First-principles data

gas-phase dissociation La(NH2)(OiPr)2 → La(NH2)(OiPr) + OiPr
functional: B2GP-PLYP-D3(BJ)//ωB97X-D3(BJ)
remark: not checked against measurements
bond dissociation energy at 0 K: 4.78 eV

gas-phase dissociation Mo(C2Me2)(CO)5 → Mo(C2Me2)(CO)4 + CO, C2Me2: 2-butyne
functional: B2GP-PLYP-D3(BJ)//ωB97X-D3(BJ)
remark: not checked against measurements
bond dissociation energy at 0 K: 1.04 eV